Calculated properties

Calculations on Sb substituting for Nb in Ca5NbN4F2 in Amm2 (1 in 4) with r²SCAN (remark: doubtful: the cells may differ in a second way, such as a distortion that only some of them made, so their differences needn't come from the stated change) yield an average DOS within approximately ±0.4 eV of the Fermi level of 0.154 states/eV per atom.
With r²SCAN, we obtain for a (11-20) slab of Ti6NO2 in #162 (7.7 Å film) a surface energy σ of 2.78 J m-2.